DFT results

Q: What does HSE06 give for V_O near the SiO2/Al0.25Ga0.75N interface on the polar faces of Al0.25Ga0.75N (5.8 Å inside the a-SiO2 layer, measured from interface 2 with the N-face (000-1) of Al0.25Ga0.75N, site bonded to 2 Si atoms) (remark: one site in one model)?
A: The M_tot (spin) for charge state 0 is 0.00 Bohr magnetons and the shortest Si-Si distance across the vacancy in charge state 0 is 2.45 angstrom.

Q: What does HSE06 give for V_C near the interface of SiO2 on polar 4H-SiC surfaces (interface model 3) (in 4H-SiC, 6.4 Å from Si-face SiO2/4H-SiC(0001) interface 1, site coordinated by 4 Si) (remark: one site in one model)?
A: The M_tot (spin) for charge state +2 is 0.00 Bohr magnetons and the shortest Si-Si distance across the vacancy in charge state +2 is 3.25 angstrom.